First-principles data

crystal	system	method	remark	result
SiO2(101) (α-cristobalite, OSiMe3: 2.4 nm⁻², OH: 2.4 nm⁻²)	C atom (in C3H6O; bonded to O and 2 C, and to C of the surface) of reacted acetone (turned into C4H9O (with CH3 from the slab, on Si)), surface coverage 0.61 nm⁻²	HSE06 ΔSCF on r²SCAN+rVV10 geometries	its lab check passed, but had no case like this; one of several forms of this termination; other products may be lower	core-level C 1s binding energy (from the vacuum level of the adsorbate-free surface, calibrated to one measured line) 291.27 eV
pyridine adsorbed on β-Si3N4(0001) with 6.0 OH and 6.0 NH per nm²	coverage 0.67 × 10¹⁴ cm⁻², molecular state	RPA@PBEsol//r²SCAN+rVV10	not checked against measurements; the surface is metastable, as it has a lower form	adsorption energy (negative if bound) -0.64 eV